PBEsol+DMFT run on TiNb2AlC2 (P63/mmc) finished: largest screened d-shell local moment in the paramagnetic phase = 0.061 μB, largest instantaneous d-shell magnetic moment = 1.685 μB, quasiparticle mass renormalisation = 1.071
PBEsol+DMFT run on NbPt (Pm-3m) finished: largest screened d-shell local moment in the paramagnetic phase = 0.280 μB, largest instantaneous d-shell magnetic moment = 1.778 μB, quasiparticle mass renormalisation = 1.158
PBEsol+DMFT run on Ba₃NiRu₂Ir₃As₆ (No. 22), -1.2% isotropic strain within the (100) plane finished: largest screened d-shell local moment in the paramagnetic phase = 0.113 μB, largest instantaneous d-shell magnetic moment = 1.462 μB, quasiparticle mass renormalisation = 1.075
PBEsol+DMFT run on CuCoS₂ (No. 194) finished: largest screened d-shell local moment in the paramagnetic phase = 0.038 μB, largest instantaneous d-shell magnetic moment = 1.263 μB